Computed values

At the ωB97M-V//r²SCAN+rVV10 level, the reaction Ga* + 3 F* + 2 iPrOH(g) → Ga vacancy + GaF(OiPr)2(g) + 2 HF(g) at a top Ga atom (originally bonded to 5 F) on GaF3(01-12) at its fivefold site (2.01 nm² cell) (remark: r2SCAN+rVV10 missed its lab check on which materials etch) shows an overall reaction energy, normalised to the number of atoms removed of 4.91 eV.